When trigonal chromium titanium niobium nitride (CrTiNbN3) (P-3m1, trigonal) (ordering with P-3m1 symmetry, 33% of pairs unlike) is calculated with PET-OMat-S (machine-learned potential), the volume is 9.8 Å3/atom.